Task: estimate the r²SCAN and r²SCAN+rVV10 result for Ga2Te2S (Imm2).
Answer: static ε_r 11.3